{"formula": "tetragonal Y-Ni-Zn compound Y2NiZn", "sg": "P4/mmm, tetragonal", "xc": "WC", "incompressibility [GPa]": 80}
{"formula": "rhombohedral Ge5S2Se2Te", "sg": "R3m, rhombohedral", "xc": "DFT (r2SCAN)", "ΔH_f [eV/atom]": -0.13}
{"formula": "orthorhombic Mn-Cu compound Mn3Cu", "sg": "Pmmn, orthorhombic", "case": "on the lattice of Ni3Cu", "xc": "PBEsol+DMFT", "theoretical E_gap [eV]": 0.00}
{"formula": "trigonal thallium chromium fluoride (Tl2CrF6)", "sg": "P-3m1, trigonal", "xc": "DFT-PBEsol", "cell volume per atom [Å^3/atom]": 15.5}
{"formula": "Hf5SSe5Te4", "sg": "P3m1", "xc": "HSE06+D3(BJ)", "remark": "doubtful: it includes the strain energy of another functional's geometry", "ΔH_f [eV/atom]": -1.32}
{"formula": "rhombohedral tungsten cobalt nickel silicide (W2CoNiSi2)", "sg": "R-3m, rhombohedral", "xc": "DFT-PBEsol", "ΔH_f [eV/atom]": 0.12}
{"formula": "Mg6Rh2Pt", "sg": "P-3m1", "xc": "DFT-PBEsol", "remark": "without LO-TO splitting", "maximum zone-center phonon frequency (no LO-TO splitting) [cm⁻¹]": 337}
{"formula": "monoclinic Co-Pd-Pt compound Co4PdPt3", "sg": "Cm, monoclinic", "case": "+2.25% shear strain between [100] and [010]", "xc": "PET-OMat-S (machine-learned potential)", "shear stress component [GPa]": 1.574}
{"formula": "Bi2Te2ICl", "sg": "P3m1", "xc": "HSE06+D3", "theoretical E_gap [eV]": 1.39}
{"formula": "HfGeSi2O8", "sg": "P3", "case": "+1.6% biaxial strain in the (0001) plane", "xc": "DFT-PBEsol", "average electron effective mass [m0]": 0.67}
{"formula": "monoclinic AgSi2Sb2As", "sg": "Cc, monoclinic", "case": "on the lattice of AgSi2Bi2As", "xc": "hybrid DFT (HSE06)", "theoretical E_gap [eV]": 0.00}
{"formula": "trigonal In3Al2BP6", "sg": "P3m1, trigonal", "case": "at 4.5 GPa", "xc": "GFN1-xTB (tight binding)", "cell volume per atom [Å^3/atom]": 21.3}
{"formula": "tetragonal hafnium nickel aluminum arsenide (Hf2Ni2AlAs)", "sg": "I-42d, tetragonal", "xc": "DFT (r2SCAN)", "cell volume per atom [Å^3/atom]": 16.7}
{"formula": "trigonal manganese palladium platinum oxide (MnPdPtO6)", "sg": "P312, trigonal", "xc": "rev-vdW-DF2", "cell volume per atom [Å^3/atom]": 11.3}
{"formula": "tetragonal Fe-Pt-Al compound Fe3Pt12Al", "sg": "P4/mmm, tetragonal", "xc": "DFT (r2SCAN)", "magnetic moment [Bohr magnetons per atom]": 0.32}
{"formula": "orthorhombic rubidium tantalum niobium oxide (Rb2TaNbO6)", "sg": "Imm2, orthorhombic", "xc": "MACE-MPA-0 (machine-learned potential)", "remark": "without LO-TO splitting", "maximum zone-center phonon frequency (no LO-TO splitting) [cm⁻¹]": 842}
{"formula": "C2HgN2Se2", "sg": "P21/c", "xc": "r2SCAN+D3(BJ)-ATM", "harmonic mean of the directional hole effective masses [m0]": 1.240}
{"formula": "NbPd2Au", "sg": "R-3m", "case": "on the lattice of VPd2Au", "xc": "DFT (LDA)", "mean density of states in a window of roughly ±0.2 eV centred on E_F [states/eV per atom]": 0.695, "average Fermi velocity [10⁵ m/s]": 5.575}
{"formula": "tetragonal hafnium iron platinum antimonide (Hf2FePtSb2)", "sg": "I-42d, tetragonal", "xc": "hybrid DFT (HSE06)", "cell volume per atom [Å^3/atom]": 19.7}
{"formula": "Al4N3Sb", "sg": "P-4m2", "xc": "PET-OMat-S (machine-learned potential)", "cell volume per atom [Å^3/atom]": 14.4}
{"formula": "monoclinic zirconium sulfide (ZrS3)", "sg": "P21/m, monoclinic", "case": "+6.75% shear strain between [001] and [010]", "xc": "HSE06+D3", "mean nearest-neighbour (NN) spacing [Å]": 2.318, "minimum first-shell coordination distance d_min of Zr [Å]": 2.589, "d_max from Zr to its first coordination shell [Å]": 2.714}
{"formula": "PdTe", "sg": "Fm-3m", "case": "+1.5% biaxial strain in the (001) plane, other dimensions held", "xc": "DFT (r2SCAN)", "mean nearest-neighbour (NN) spacing [Å]": 2.785, "minimum first-shell coordination distance d_min of Pd [Å]": 2.785, "d_max from Pd to its first coordination shell [Å]": 2.827}
{"formula": "monoclinic CF4", "sg": "C2/c, monoclinic", "xc": "vdW-DF-C09", "lowest optical phonon frequency at Γ (imaginary shown as negative) [cm⁻¹]": 45.04}
{"formula": "Al9Ga3N2", "sg": "P-3m1", "xc": "HSEsol", "cell volume per atom [Å^3/atom]": 15.5}